First-principles data

When NiCp(NO) adsorbed on Si-terminated NiSi2(111) precovered with 7.8 Cl per nm² (1.15 nm² cell) is calculated with rev-vdW-DF2 (remark: an adsorbed state may be short-lived), the net Bader charge on the adsorbate is 0.08 e, the work function change on adsorption is -0.42 eV and the highest harmonic wavenumber of the adsorbate is 3162 cm-1.

We ran PBEsol on HSE06 geometries on the Be(Si)-F(i) associate in 4H-SiC (4H, charge state 0, S = 1/2, hexagonal Si site, approximately Cs symmetry) and found that its net spin on all the Be atoms is 0.04 electrons, its net spin on all the C atoms is 0.86 electrons, its net spin on all the F atoms is 0.03 electrons and its net spin on all the Si atoms is 0.07 electrons.

When one impact of a neutral 35 eV Ar atom on bare TiN(100) (incident along the normal, on a line that passes 1.08 Å from N at the top and 1.12 Å from Ti 0.2 Å below the top, slab at 0 K, depths below the host's highest atom, negative above it) is calculated with r2SCAN molecular dynamics (remark: one trajectory, not a mean), the gain in potential energy (at 220.6 fs) is 12.68 eV and the gain in potential energy (at 428.4 fs) is 7.53 eV.

When Bi4 cluster adsorbed on clean GaAs(110) (unreacted adsorbed state) is calculated with r2SCAN+rVV10 (remark: this method missed its lab check), the energy of the heaped or upright form less the flat-lying form is 0.76 eV.

When the reaction Mo(PhEt)2* → Mo(PhEt)* + PhEt* on Mo(321) (PhEt: ethylbenzene) is calculated with harmonic transition-state theory on r2SCAN+rVV10//rev-vdW-DF2 (remark: the same calculation in rev-vdW-DF2 missed its lab check on barriers; an adsorbate's ring lies on the surface, and has nearly left its metal; the barrier may be too low, as DFT didn't follow the whole path), the log10 of the forward rate constant in s⁻¹ (200 °C) is 8.8, the log10 of the forward rate constant in s⁻¹ (300 °C) is 9.6, the log10 of the forward rate constant in s⁻¹ (400 °C) is 10.1 and the log10 of the backward rate constant in s⁻¹ (300 °C, per site at unit coverages) is 4.7.

We ran r2SCAN on r2SCAN+rVV10 geometries on a surface Au atom (bonded to H and 9 Au; 0.1 Å above the adsorbate-free surface's top heavy atom; one of 3 alike) beside the adsorbed product of the step SiH4 → SiH3* + H* on adsorbate-free Au(111) (areal coverage of 0.86 per square nanometer) (remark: the real surface's full reconstruction is left out; the product may have lower forms) and found that its Bader charge of Au (ground state) is 0.01 e and its Bader charge of Au (with the core hole, counting its charge) is 0.32 e.

We ran RPBE on a single Mo adatom on Pb-substituted Al(111) (Pb in 1/4 of the top layer) (remark: not checked against measurements; the adatom is metastable, as it's lower once it enters or rearranges the surface; functionals disagree on its spin; the added element's arrangement is assumed) and found that its hopping diffusion barrier in the easiest direction is 0.749 eV.

We ran ωB97X-D3(BJ) on the reactant complex of the gas-phase addition Nb((CH3)3CN)(N(CH3)2)3 + BH3 → NbH(BH2NC(CH3)3)(N(CH3)2)3 (calculated as a singlet) and found that its entropy at 298 K and 1 bar relative to the separated reactants is -164.0 J/(mol K), its Nb-B distance (additional bond between the two reactants) is 2.42 Å, its Nb-B Mayer bond order (additional bond between the two reactants) is 0.28, its Nb-H distance (additional bond between the two reactants) is 2.38 Å, its Nb-H Mayer bond order (additional bond between the two reactants) is 0.14 and its N-B distance (additional bond between the two reactants) is 1.55 Å.

When the reaction Rh(C2H4)2(acac)* → Rh(C2H4)(acac)* + C2H4* on Rh(111) precovered with 11.4 Al per nm² (1.57 nm² cell, acac: acetylacetonate) is calculated with rev-vdW-DF2 (remark: the layer has a lower arrangement that the search missed; the barrier may be far too high, as the path may not begin at the reactant's lowest pose; the surface itself rearranges; the search may have missed a lower arrangement of the layer), the Rh-C distance in the transition state (breaking bond) is 2.56 Å, the magnitude of the transition state's imaginary frequency (rigid slab) is 133 cm-1, the net Bader charge on the adsorbate in the transition state is -4.06 e and the zero-point correction to the forward barrier is -0.02 eV.

When a vanadium substitutional on Ge in alpha-GeSe (using elemental reference phases for the atomic chemical potentials) is calculated with r2SCAN+rVV10 with HSE06 band edges (remark: not checked against measurements), the formation energy with Fermi level in mid gap is -0.65 eV and the most stable charge with Fermi level in mid gap is 0.00 e.

We ran r2SCAN+rVV10 on a Cl atom (bonded to Mo; accepting an H bond from O; one of 4 alike) of intact adsorbed MoCl5 on α-cristobalite SiO2(101) slab with single (Q3) silanols at a coverage of 4.9 nm⁻² (areal coverage of 0.61 per square nanometer) and found that its bond length Cl-Mo is 2.31 Å, its hydrogen-bond length from H to its acceptor (accepted from O) is 2.50 Å and its height above the adsorbate-free surface's top heavy atom is 1.5 Å.

When a surface O atom (bonded to 2 Al, and to Hf of the adsorbate; accepting an H bond from O; level with the adsorbate-free surface's top heavy atom) beside the adsorbed product of the step O-H* + Hf(NEtMe)4 → O-Hf(NEtMe)3* + HNEtMe on hydroxylated α-Al2O3(0001) (15.3 bridging OH/nm²) (areal coverage of 0.73 per square nanometer) is calculated with HSE06 ΔSCF on r2SCAN+rVV10 geometries (remark: its lab check passed, but had no case like this; the product may have lower forms), the core-level O 1s binding-energy shift (relative to the substrate's own line) is -0.75 eV.